First-principles data

## silicon (100) surface, initially bare with p(2×2) buckled dimers, with 3.4 × 10¹⁴ I atoms/cm² adsorbed, removal of one surface atom as SiI(g), surface unit cell of 1.18 nm²
HSE06//r2SCAN+rVV10 results
remark: not checked against measurements; an upper bound
removal energy (at the easiest site found, with any ligands taken from the surface): 5.75 eV

## Ge(100)-(2×1):Cl (one Cl per dimer atom) with 12.5 O per nm² adsorbed, removal of one surface atom as GeCl(g), surface unit cell of 1.28 nm²
rev-vdW-DF2//r2SCAN+rVV10 results
remark: not checked against measurements; a rebuilt layer, which a real surface needn't reach; an upper bound
removal energy (at the easiest site found, with any ligands taken from the surface): 3.38 eV

## initially bare 4H-SiC(11-20) after adsorption of 11.2 F per nm², removal of one surface atom as SiF4(g), surface unit cell of 1.07 nm²
rev-vdW-DF2//r2SCAN+rVV10 results
remark: not checked against measurements; a rebuilt layer, which a real surface needn't reach; an upper bound
removal energy (at the easiest site found, with any ligands taken from the surface): 2.98 eV